Simulation summary

O1-nickel(IV) oxide
functional: r2SCAN + SOC
hole-band spin splitting: 0.00 meV
linear spin-splitting coefficient for holes: 0.00 eV Å
conduction-band spin splitting: 0.00 meV
conduction-band spin-splitting coefficient α: 0.00 eV Å